Calculations on Cd1 Cl6 Rb1 Y1 [P$\bar{3}$1c] with r²SCAN+rVV10 yield an electron mass (in the ab plane) of 0.78 m_e and an electron mass (along c) of 5.1 m_e.
Calculations on Ga1 Pd9 Zr2 [P4/mmm] with r²SCAN yield an electrons per atom (filled shells, Zr 4d) of 2.8, a band centre from the Fermi level (filled shells, Zr 4d) of -3.17 eV, an electrons per atom (filled shells, Pd 4d) of 9.3, a band centre from the Fermi level (filled shells, Pd 4d) of -3.03 eV, an electrons per atom (filled shells, Ga 4s) of 1.3 and a band centre from the Fermi level (filled shells, Ga 4s) of -6.22 eV.